Calculations on the F interstitial in Ti5Si3 in No. 193 (under 1 bar each of HF and H2, if no compound forms) with r²SCAN+rVV10 on rescaled r²SCAN geometries (remark: not checked against measurements; beyond the dilute limit, so only a formal value) yield a base-10 logarithm of the solid solubility of fluorine at 100 °C in atoms per matrix atom of 16.6, a base-10 logarithm of the solid solubility of fluorine at 400 °C in atoms per matrix atom of 6.9 and a base-10 logarithm of the solid solubility of fluorine at 800 °C in atoms per matrix atom of 2.5.